Relaxed structures from a DFT study of Mo(CH2CHCH2)Cp(CO)2 adsorbed on Mo(321) precovered with 6.6 CO per nm²

They can include metastable forms and reference structures, such as a clean host or a free molecule. Learned potentials proposed many of the starting structures, and made any amorphous part.

A slab (C21H10Mo100O13), relaxed in rev-vdW-DF2 with the first 45 atoms held:
144
Lattice="13.6343 0 0 -5.9991 12.2436 0 0 0 25" pbc="T T F"
Mo 0 0 6
Mo 2.363 1.36 6
Mo 4.727 2.721 6
Mo 7.09 4.081 6
Mo 9.453 5.442 6
Mo -1.818 6.802 6
Mo 0.545 8.162 6
Mo 2.909 9.523 6
Mo 5.272 10.883 6
Mo 9.271 0.291 6.841
Mo 11.635 1.652 6.841
Mo 0.364 3.012 6.841
Mo 2.727 4.373 6.841
Mo 5.09 5.733 6.841
Mo 7.453 7.093 6.841
Mo -3.818 8.454 6.841
Mo -1.454 9.814 6.841
Mo 0.909 11.175 6.841
Mo 4.908 0.583 7.683
Mo 7.272 1.943 7.683
Mo 9.635 3.304 7.683
Mo -1.636 4.664 7.683
Mo 0.727 6.025 7.683
Mo 3.09 7.385 7.683
Mo 5.454 8.745 7.683
Mo 7.817 10.106 7.683
Mo -3.454 11.466 7.683
Mo 0.545 0.875 8.525
Mo 2.909 2.235 8.525
Mo 5.272 3.595 8.525
Mo 7.635 4.956 8.525
Mo 9.998 6.316 8.525
Mo -1.272 7.677 8.525
Mo 1.091 9.037 8.525
Mo 3.454 10.397 8.525
Mo 5.817 11.758 8.525
Mo 9.817 1.166 9.366
Mo 12.18 2.526 9.366
Mo 0.909 3.887 9.366
Mo 3.272 5.247 9.366
Mo 5.636 6.608 9.366
Mo 7.999 7.968 9.366
Mo -3.272 9.328 9.366
Mo -0.909 10.689 9.366
Mo 1.454 12.049 9.366
Mo 3.114 0.119 10.187
Mo 5.482 1.471 10.193
Mo 7.842 2.823 10.196
Mo 10.191 4.175 10.216
Mo -1.076 5.536 10.208
Mo 1.272 6.883 10.171
Mo 3.626 8.257 10.185
Mo 6.013 9.621 10.212
Mo -5.264 10.985 10.193
Mo 3.468 3.164 11.037
Mo 8.178 5.855 11.049
Mo -3.097 7.193 11
Mo -0.688 8.581 11.037
Mo 1.652 9.931 11.03
Mo 4.003 11.268 11.025
Mo 12.384 0.41 11.099
Mo 1.108 1.788 11.077
Mo 5.838 4.511 11.052
Mo 10.405 2.036 11.886
Mo -0.89 3.383 11.9
Mo 3.845 6.168 11.885
Mo 6.196 7.519 11.887
Mo 8.584 8.834 11.948
Mo -2.692 10.228 11.878
Mo -0.301 11.557 11.941
Mo 8.045 0.681 11.952
Mo 1.482 4.787 11.952
Mo 6.106 2.394 12.642
Mo 3.76 1.081 12.679
Mo 10.762 5.06 12.698
Mo -0.566 6.435 12.665
Mo 1.774 7.753 12.712
Mo 4.19 9.156 12.707
Mo -4.607 11.879 12.712
Mo 8.475 3.713 12.753
Mo 6.645 10.481 12.765
Mo -2.458 8.067 13.426
Mo 4.018 4.029 13.648
Mo 8.774 6.768 13.618
Mo -0.184 9.465 13.62
Mo 4.515 12.062 13.622
Mo 12.908 1.181 13.687
Mo 1.629 2.557 13.673
Mo 6.464 5.389 13.67
Mo 2.16 10.683 13.715
Mo 4.206 7.009 14.291
Mo -2.268 11.104 14.282
C 2.409 0.61 14.389
Mo 8.41 1.711 14.405
C 4.765 2.239 14.439
Mo 10.941 2.753 14.357
Mo -0.527 4.306 14.373
Mo 1.692 5.61 14.405
Mo 6.427 8.404 14.4
C 2.595 8.652 14.426
Mo 6.016 0.365 14.463
Mo -4.595 9.578 14.491
C 5.129 10.267 14.489
C 7.809 11.342 14.457
C 7.354 3.752 14.622
H -2.009 6.132 14.915
C 10.279 0.775 15.292
C -2.072 8.934 15.333
O 7.371 12.165 15.346
C 3.379 4.556 15.438
C 8.659 7.708 15.505
C 1.422 11.212 15.468
O 2.673 0.171 15.576
O 4.982 1.722 15.596
C 0.867 2.586 15.555
C 6.106 5.878 15.594
O 2.949 8.113 15.566
O -1.109 9.797 15.622
O 5.348 9.764 15.637
O 7.409 3.099 15.696
C -1.55 5.616 15.843
H 10.426 4.264 16.015
H 0.196 6.901 15.967
O 7.731 8.529 16.029
C 11.539 4.271 16.084
C -0.105 5.842 16.062
O 9.969 1.619 16.172
Mo -3.087 7.47 16.21
O 0.829 11.669 16.425
O 2.868 4.941 16.459
O 0.682 2.517 16.711
O 6.031 5.98 16.761
H -1.746 3.738 16.98
H 0.303 5.376 16.969
H -4.324 9.67 17.875
C -3.77 8.746 18.025
H -1.631 9.431 18.038
C -2.35 8.62 18.12
H 8.233 7.21 18.178
C 9.293 7.447 18.195
C -2.047 7.251 18.32
C 10.358 6.52 18.357
H -1.05 6.83 18.417
H 10.253 5.447 18.494

A slab (C21H10Mo100O13), relaxed in rev-vdW-DF2 with the first 45 atoms held:
144
Lattice="13.6343 0 0 -5.9991 12.2436 0 0 0 25" pbc="T T F"
Mo 0 0 6
Mo 2.363 1.36 6
Mo 4.727 2.721 6
Mo 7.09 4.081 6
Mo 9.453 5.442 6
Mo -1.818 6.802 6
Mo 0.545 8.162 6
Mo 2.909 9.523 6
Mo 5.272 10.883 6
Mo 9.271 0.291 6.841
Mo 11.635 1.652 6.841
Mo 0.364 3.012 6.841
Mo 2.727 4.373 6.841
Mo 5.09 5.733 6.841
Mo 7.453 7.093 6.841
Mo -3.818 8.454 6.841
Mo -1.454 9.814 6.841
Mo 0.909 11.175 6.841
Mo 4.908 0.583 7.683
Mo 7.272 1.943 7.683
Mo 9.635 3.304 7.683
Mo -1.636 4.664 7.683
Mo 0.727 6.025 7.683
Mo 3.09 7.385 7.683
Mo 5.454 8.745 7.683
Mo 7.817 10.106 7.683
Mo -3.454 11.466 7.683
Mo 0.545 0.875 8.525
Mo 2.909 2.235 8.525
Mo 5.272 3.595 8.525
Mo 7.635 4.956 8.525
Mo 9.998 6.316 8.525
Mo -1.272 7.677 8.525
Mo 1.091 9.037 8.525
Mo 3.454 10.397 8.525
Mo 5.817 11.758 8.525
Mo 9.817 1.166 9.366
Mo 12.18 2.526 9.366
Mo 0.909 3.887 9.366
Mo 3.272 5.247 9.366
Mo 5.636 6.608 9.366
Mo 7.999 7.968 9.366
Mo -3.272 9.328 9.366
Mo -0.909 10.689 9.366
Mo 1.454 12.049 9.366
Mo 3.063 0.089 10.199
Mo 5.445 1.465 10.189
Mo 7.812 2.83 10.174
Mo 10.178 4.185 10.176
Mo -1.075 5.54 10.199
Mo 1.293 6.905 10.185
Mo 3.653 8.264 10.202
Mo 5.979 9.615 10.216
Mo -5.28 10.976 10.212
Mo -0.682 8.597 11.037
Mo 12.36 0.41 11.08
Mo 1.113 1.766 11.085
Mo 3.451 3.127 11.053
Mo 5.823 4.512 11.06
Mo 8.201 5.891 11.072
Mo -3.06 7.224 11.051
Mo 1.67 9.944 11.063
Mo 4.029 11.296 11.084
Mo 8.004 0.681 11.893
Mo 10.348 2.073 11.93
Mo -0.887 3.441 11.889
Mo 1.525 4.734 11.903
Mo 3.834 6.144 11.884
Mo 6.197 7.541 11.905
Mo 8.58 8.883 11.913
Mo -2.716 10.214 11.89
Mo -0.382 11.587 11.853
Mo 3.667 0.957 12.703
Mo 6.05 2.371 12.669
Mo 8.402 3.732 12.668
Mo 10.782 5.041 12.7
Mo -0.433 6.394 12.665
Mo 1.904 7.795 12.696
Mo 4.215 9.178 12.834
Mo 6.624 10.514 12.769
Mo -4.67 11.888 12.868
Mo 12.836 1.425 13.482
Mo 6.398 5.309 13.538
Mo 8.724 6.675 13.534
Mo -2.482 7.941 13.473
Mo 2.058 10.867 13.467
Mo -0.117 9.357 13.564
Mo 1.605 2.559 13.657
Mo 4.043 3.873 13.668
Mo 4.501 12.095 13.752
Mo -2.192 10.852 14.247
Mo -0.522 4.349 14.299
Mo 6.756 8.418 14.344
Mo 5.918 0.092 14.419
Mo 8.324 1.562 14.367
C 4.534 1.908 14.422
C 9.404 4.779 14.416
Mo 1.925 5.653 14.408
C -1.854 6.206 14.438
Mo 4.423 6.866 14.433
C 6.85 3.506 14.483
Mo 10.567 2.8 14.583
C 0.9 7.496 14.6
Mo -4.446 9.477 14.593
C 0.973 0.658 14.694
H 3.947 9.06 14.747
C 3.725 10.264 14.851
Mo 6.973 11.501 15.037
C 11.7 1.072 15.256
O 0.249 8.213 15.405
H 2.703 10.245 15.354
O 1.602 1.486 15.484
O 4.808 1.45 15.595
O 7.156 2.968 15.573
O 9.602 4.383 15.617
O -1.612 5.659 15.568
C 3.621 4.066 15.652
C 5.903 6.366 15.737
C 4.727 10.74 15.816
H 5.56 8.797 15.946
C 0.105 11.069 15.983
C 5.861 9.891 16.115
C 8.432 0.621 16.171
C 1.071 5.175 16.17
C 3.404 7.154 16.162
O 11.296 1.777 16.267
H -1.701 9.121 16.37
C -2.771 9.328 16.378
C -3.419 10.611 16.412
H -2.942 11.594 16.53
H 10.069 7.25 16.637
C -3.766 8.318 16.567
H 4.383 11.386 16.625
O 6.523 6.144 16.719
C -4.833 10.379 16.651
O 3.661 3.942 16.809
C 8.615 8.952 16.79
O 0.181 10.501 17
H 7.726 8.429 17.129
H 8.143 11.167 17.056
O 3.011 7.455 17.216
H 6.213 9.963 17.152
O 8.526 0.216 17.251
O 0.715 4.943 17.25
